Simulation summary

Formula & Space group & Case & Theory & Remark & Result \\
\hline
AlN & F4̄3m & fully relaxed (111)[11̄0] shear deformation & DFT (PBEsol) & - & shear force per unit deformed area at 1.4% shear strain 1.15 GPa; shear force per unit deformed area at 3.5% shear strain 2.82 GPa; shear force per unit deformed area at 7% shear strain 5.36 GPa; shear force per unit deformed area at 10.5% shear strain 7.44 GPa; shear force per unit deformed area at 14% shear strain 9.00 GPa; shear force per unit deformed area at 17.5% shear strain 10.1 GPa \\
solid Cr(C9H10S)(CO)3 (C9H10S has SMILES CC1SCc2ccccc21) & - & molecular crystal, space group P21, 2 formula units per primitive cell & rev-vdW-DF2 & this method missed its lab check on differences between like compounds; this functional's sublimation energies depend on the pseudopotentials & ΔE_sub (static, no vibrations) 119.6 kJ mol⁻¹; subl. enthalpy (298 K) 114.1 kJ mol⁻¹; intermolecular cohesive energy (molecules fixed in their crystal conformation) 123.6 kJ mol⁻¹; energy of the gas-phase optimised molecule relative to the isolated molecule in its crystal conformation -4.0 kJ mol⁻¹ \\
Ir_i in amorphous SrTiO₃ & - & ground-state site in each structural model, averaged over models & HSE06 on r2SCAN geometries & not checked against measurements; a learned potential made the glass & (3+/2+) thermodynamic transition level above the valence band edge 2.19 eV; (2+/+) thermodynamic transition level above the valence band edge 2.29 eV; (+/-) thermodynamic transition level above the valence band edge 3.42 eV \\
a Si vacancy with N in place of C beside it near the interface of SiO2 on the polar faces of 4H-SiC & - & 3.2 Å into the 4H-SiC from interface 1, the Si face, (0001), of 4H-SiC against SiO2 & TASK & one site in one model; one charge is only metastable; the defect moves or rebonds away from this site; includes a wider rearrangement of the stack; its rebonding leaves an atom further out short of a bond; a broken-symmetry spin state; the same calculation in HSE06 missed its lab check & ε(+1/0) − E_VBM, 4H-SiC -0.83 eV \\
orthorhombic Sb₂Se₃ & Pnma & N_Se, Wyckoff position 4c, coordinated by 3 Sb at an average distance of 2.87 Å & DD-RSH-CAM & - & d_min(N–Se), q = +4 1.73 angstrom; displacement of N from the lattice site in charge state +4 1.90 angstrom; d_min(N–Se), q = +2 1.82 angstrom; displacement of N from the lattice site in charge state +2 0.55 angstrom; d_min(N–Sb), q = +1 2.04 angstrom; displacement of N from the lattice site in charge state +1 1.03 angstrom \\
SiCl₃–H bond-breaking step SiHCl₃* → SiCl₃* + H* on Si-terminated CoSi₂(111) with 1.3 iPr-amd nm⁻² preadsorbed & - & 1.49 nm² cell, iPr-amd: N,N'-diisopropylacetamidinate & harmonic transition-state theory on rev-vdW-DF2 & this method missed its lab check on clean surfaces' barriers; may be too fast, as any rise to the separated fragments isn't counted & log10 of the forward rate constant in s⁻¹ at 200 °C 5.2; log10 of the forward rate constant in s⁻¹ at 300 °C 6.5; log10 of the forward rate constant in s⁻¹ at 400 °C 7.5; log10 of the probability of reaction per impinging gas molecule at 300 °C, provided the layer does not block it -6.3 \\
diamond-cubic Ge & - & Mn_Ge, at the measured lattice, charge -2, spin 5/2, about Td symmetry, nucleus: Ge with 4 Ge at 2.44 to 2.45 Å, 8.0 Å from the atom with the most spin, mean of 12 alike & DD-PBE0 on HSE06 geometries & the isotropic part lacks core polarization & a_iso(⁷³Ge) -0.94 MHz; uniaxial part (A∥ − A_iso)/2 of the Ge-73 hyperfine tensor -0.04 MHz \\
reaction Ru(chd)(CO)3* → Ru(cyclo[CH2CHCHCHCHCH])(CO)3* + H* on Al-terminated RuAl(100) precovered with 14.9 Al per nm² & - & 1.61 nm² cell, chd: 1,3-cyclohexadiene & harmonic transition-state theory on RPBE//rev-vdW-DF2 & the layer is metastable; may be too fast, as any rise to the separated fragments isn't counted & log10 of the reactive sticking probability at 300 °C -24.8 \\
MoC & P6̄m2 & La_Mo & DFT (r2SCAN) & not checked against measurements & solution energy of La relative to bulk La and bulk Mo 6.13 eV \\
bare anatase TiO₂(101) & - & reaction Ti(CF3COO)* + CF3COOH(g) → Ti(CF3COO)2* + H* (on O) at a top Ti atom (originally bonded to 5 O), cell area 1.55 nm² & ωB97M-V//r2SCAN+rVV10 & not checked against measurements; a state may be metastable & reaction energy of ligand uptake -0.90 eV \\
the gas-phase protolysis Mo(N(CH3)2)4 + N2H4 → Mo(N(CH3)2)3(NH2NH) + HN(CH3)2 & - & - & ωB97X-D3(BJ) & - & Mo–N interatomic distance for the bond that reacts in the first reactant 1.93 angstrom; MBO of the reacting Mo–N bond in reactant 1 0.96; q(Mo) (Hirshfeld, reactant 1) 0.64 e; length of the reacting H–N bond in the second reactant 1.02 angstrom; Mayer bond index for the H-N bond that reacts in the second reactant 0.99 \\
product adduct in the gas-phase ligand-exchange reaction of InF₃ with SiH₂I₂ to give InF₂I and SiH₂FI & - & singlet state & PBE0-D3(BJ)//ωB97X-D3(BJ) & not checked against measurements & H − H(separated reactants) at 298 K -192.5 kJ mol⁻¹ \\
amorphous In-Ga-Zn oxide (In:Ga:Zn = 5:1:6) & - & Zn atom (bonded to 5 O at 1.98 to 2.21 Å), defect-free, quenched sample 5 & HSE06 on r2SCAN geometries & such values missed their lab check; a learned potential made the glass & zinc-67 quadrupolar coupling C_Q -18.9 MHz \\
α-cristobalite SiO2(101) with 4.9 single silanols per nm² & - & band of the Si-O stretch of OH bonded to Si (mixed with the bend of OH bonded to Si; motion of the slab's own bonds; 6 modes per cell) at the reacting site after the step Hf-O-H* + TiCl4 → Hf-O-TiCl3* + HCl (earlier: HfCl4 binds at O-H and loses Cl as HCl, then H2O replaces the grafted group's Cl with OH, releasing HCl (three times)), 1.6 nm² cell & r2SCAN+rVV10 & not checked against measurements; the product may have lower forms & IR intensity per cell with the field normal to the surface 190 km/mol \\
alpha-GaN & - & (Ge_Ga + Mn_Ga) complex, total magnetic moment 4 μB for q = +1 and 5 μB for q = 0 & r2SCAN + one-dimensional multiphonon theory with HSE06 coupling & other routes probably dominate; such values missed their lab check badly, and real capture can be far faster & direct NMP electron capture cross section, 300 K, charge state +1 1e-17 cm² \\
SF₆ adsorbed at the bare (110) facet of GaAs & - & coverage 0.74 per nm², reacted: split into SF3 (unbound) and 3 × F (on Ga), 3 S-F bonds opened & HSE06-D3//r2SCAN+rVV10 & the same calculation in r2SCAN+rVV10 missed its lab check; other products may be lower & energy of reactive adsorption from the gas phase, negative for exothermic adsorption -2.19 eV \\
uncovered (111) face of gold & - & Cl atom (in ClH2Si; bonded to Si) of the adsorbed product of the step SiH2Cl2 → SiH2Cl* + Cl*, adsorbed at a surface density of 0.86 × 10¹⁴ per cm² & r2SCAN ΔSCF on r2SCAN+rVV10 geometries & not checked against measurements; the real surface's full reconstruction is left out; the product may have lower forms & Cl 2p3/2 BE shift (after adding the work function of the surface without adsorbates, reference: Cl attached to Si in SiH₂Cl₂ vapor) -2.53 eV; Cl 2p3/2 BE shift, initial-state part (adsorbate-free surface WF added, reference: Cl bonded to Si in gas-phase SiH₂Cl₂) -0.12 eV; electronic relaxation part of the work-function-corrected chlorine 2p3/2 XPS shift vs. Cl attached to Si in SiH₂Cl₂ vapour (Φ of the adsorbate-free surface added) -2.41 eV \\
SiH₃N(CH₃)₂ adsorbed on the Br-precovered (6.5 nm⁻²), Si-terminated (112) surface of tetragonal MoSi₂ & - & A = 1.24 nm² & optB88-vdW//rev-vdW-DF2 & the same calculation in rev-vdW-DF2 missed its lab check on clean surfaces; the surface itself rearranges; the layer rearranges into a higher form than its reference, and a lower one may exist; the layer has a lower arrangement that the search missed & adsorption energy (negative values indicate binding) -0.53 eV; ΔΔE_ads vs. clean surface (positive = weaker binding) 0.78 eV \\
hydroxylated hexagonal La2O3(0001), with 10.0 OH per nm² & - & band of the O-H stretch of OH bonded to three La (the higher in wavenumber of 2 such; one mode per cell) at the reacting site before the step O-H* + O-HfCl3* → (O)2HfCl2* + HCl (earlier: HfCl4 binds at O-H and loses Cl as HCl), 1.2 nm² cell & rev-vdW-DF2 & not checked against measurements; one of several forms of this termination & IR intensity per cell with the field normal to the surface 10 km/mol \\
W(CO)₆ on free-standing monolayer MoS₂ with 1/16 of the top-layer S atoms removed & - & non-dissociative adsorption, θ = 0.72 nm⁻² & r2SCAN+rVV10 & at best metastable, as a reacted form is lower in r2SCAN+rVV10 & closest-contact distance between adsorbate C and surface S atoms not bonded to each other 3.53 angstrom \\
clean Ni(111) single-crystal surface & - & ordered monolayer of the thiol C12H26S (R-SH → RS* + ½ H2, R = dodecyl) & optB88-vdW on rev-vdW-DF2 geometries & not checked against measurements; a small difference, which magnifies errors; at one density or more, not fully relaxed & differential reaction energy per molecule from 4.81 to 5.50 molecules/nm² (negative = favorable) -3.2 eV \\
2H-WSe₂:Cl (P63/mmc, [Cl] = 5.0×10²⁰ cm⁻³, 1.56% of Se sites) & - & layered bulk, neutral dopants in a periodic supercell, undoped r2SCAN+rVV10 lattice parameters, without SOC & LAK on r2SCAN+rVV10 geometries & not checked against measurements & EF relative to the CB edge (undoped host, equal number of excess electrons, jellium countercharge) 0.134 eV \\
the aqueous cleavage of the Ge-Ge bond of Ge(GeH3)(OH)2-GeH3 (a cluster model of germanium) by water & - & 6 further explicit waters, in pure water, an alternative to the lowest path found, direct path with no adduct & ωB97M-V/C-PCM//B3LYP-D4 & this method missed its lab check; ωB97M-V's barriers for Ge and SiGe are far above those from measured etch rates & ΔG‡ at 25 °C (maximum rise in G from the reactants or any prior minimum) 137.6 kJ mol⁻¹ \\
InGaZnO₄ & P2/m & V_O, Ga and Zn ordered in rows, charge +1, spin 1/2, on the O site with 3 In and 1 Zn at a mean 2.12 Å, about Cs symmetry, nucleus: In with 5 O at 2.12 to 2.22 Å, 3.42 Å from the atom with the most spin, mean of 2 alike & r2SCAN on HSE06 geometries & this charge is never the stable one; the isotropic part lacks core polarization & ¹¹⁵In isotropic hyperfine constant 785 MHz; axial component of the ¹¹⁵In hyperfine tensor, (A∥ − a_iso)/2 23.2 MHz \\
HfO₂/SiO₂/Si₀.₇₅Ge₀.₂₅(001) (channel strained to Si) & - & mean line of the regular Hf atoms inside the amorphous HfO2 in a stack & PBEsol on HSE06 geometries & one small model of the interface; the alloy is an ordered stand-in; the frozen core made Hf's shifts 21% too large in test molecules & σ of the initial-state Hf 4f core-level shifts over atoms 0.19 eV \\
amorphous In-Ga-Zn-O (In:Ga:Zn = 2:1:1) & - & O atom (bonded to 1 In, 1 Ga and 2 Zn; 3.04 Å from the defect) at an O vacancy holding one H (charge -1; as H on metal; the missing O was bonded to 1 Ga and 2 Zn; nearest metals Zn at 1.6 Å, Ga at 1.6 Å, Zn at 2.6 Å, Zn at 2.7 Å and Zn at 3.4 Å) & HSE06 on r2SCAN geometries & such values missed their lab check; a learned potential made the glass; it may ionize in a larger cell; metals trap two of the electrons, and in HSE06 such forms are almost never as stable as charge +1 & C_Q (e²qQ/h) of ¹⁷O 2.29 MHz \\
α-quartz GeO₂ & P3₁21 & (N_O + N_O) complex, charge +1, spin 1/2, about C1 symmetry, nucleus: N with 1 N at 1.35 Å and 2 Ge at 1.92 to 1.96 Å, part of the defect, 1.35 Å from the atom with the most spin & PBEsol on HSE06 geometries & - & a_iso(¹⁴N) 16.4 MHz; nitrogen-14 anisotropic hyperfine parameter (A∥ − a)/2 22.2 MHz; e²Qq/h (¹⁴N) 3.24 MHz; net spin within the atom's Voronoi cell 0.432 electrons \\
polar o-phase Hf₀.₅Zr₀.₅O₂ (Pca2_1) doped with La on 6.25% of cation sites, with 1.56% of the O sites vacant for charge compensation and a further 3.12% vacant uncompensated & - & zero stress, single Hf₁₅Zr₁₅La₂O₆₁ SQS, homogeneous polarization switching via the tetragonal phase & DFT (r2SCAN) & not checked against measurements; the tetragonal structure is distorted & energy of the polarization-reversed state with respect to the starting state, for a fixed dopant arrangement 49.6 meV per formula unit; half of the polarisation reversal 2P_s along the c-axis 42.4 μC/cm2 \\
rutile SnO2 & P42/mnm & S on O's site, neutral & DFT (PBEsol) & - & minimum principal value of the onsite force-constant tensor Φii of the sulfur atom 5.0 eV/Å²; on-site force constant of S along the intermediate principal axis 15.9 eV/Å²; largest eigenvalue of the on-site force-constant matrix of S 28.0 eV/Å² \\
reaction [Ga(C₃H₄N₂)₂(H₂O)₄]³⁺ ⇌ [Ga(C₃H₄N₂)₂(OH)(H₂O)₃]²⁺ + H⁺ in aqueous solution & - & ligand, in any protonation state: imidazole & ωB97M-V/SMD//B3LYP-D4 with no outer waters and a literature proton hydration energy & this method missed its lab check; the method's mean absolute error on like measurements is 4.1 log units & −log Ka at 25 °C -3.5; standard reaction free energy ΔG° at 25 °C -19.9 kJ mol⁻¹ \\
O-precovered Mo(321) (18.9 O per nm²) with adsorbed C2 & - & A = 1.11 nm² & rev-vdW-DF2 & the surface itself rearranges; the layer rearranges into a higher form than its reference, and a lower one may exist; an adsorbed state may be short-lived; the layer has a lower arrangement that the search missed; may include a further rebuilding of the surface & Bader net charge Q_ads -1.37 e; work-function difference between the surface with and without the adsorbate -0.15 eV; ω_max of the adsorbate (harmonic) 1388 cm⁻¹ \\
W₂C & P3̄1m & Ir_C, lowest of the nonequivalent sites, elemental-reference or zero-vacancy-energy bounds for the rich limits, equilibrium with other compounds disregarded & RPBE on r2SCAN geometries & not checked against measurements & defect formation energy of dissolved Ir, W-rich chemical potentials, bulk Ir reference 4.32 eV; defect formation energy of dissolved Ir, C-rich chemical potentials, bulk Ir reference 4.42 eV \\